We ran DFT-r2SCAN on orthorhombic HfNiH₃ in #63 and found that its shear elastic modulus is 75 GPa and its modulus of elasticity in tension is 197 GPa.
We ran DFT-r2SCAN on orthorhombic BaSc₂Te₄ in #63 and found that its shear elastic modulus is 23 GPa and its modulus of elasticity in tension is 59 GPa.
When Pd2AuIn in I4/mmm is calculated with DFT-r2SCAN, the shear elastic modulus is 45 GPa and the modulus of elasticity in tension is 123 GPa.
When orthorhombic Fr₂SrF₄ in #55 is calculated with r2SCAN+rVV10, the shear elastic modulus is 11 GPa and the modulus of elasticity in tension is 30 GPa.
We ran DFT-r2SCAN on trigonal NdBeB₂ON₃ in #159 and found that its shear elastic modulus is 116 GPa and its modulus of elasticity in tension is 294 GPa.
When orthorhombic Ca₅Sn₂As₆ in #55 is calculated with r2SCAN+rVV10, the shear elastic modulus is 21 GPa and the modulus of elasticity in tension is 54 GPa.
When triclinic InMo₃O₆ in #1 is calculated with DFT-r2SCAN, the shear elastic modulus is 28 GPa and the modulus of elasticity in tension is 71 GPa.
We ran DFT-r2SCAN on orthorhombic CsPt₅SnTe₂ in #51 and found that its shear elastic modulus is 23 GPa and its modulus of elasticity in tension is 60 GPa.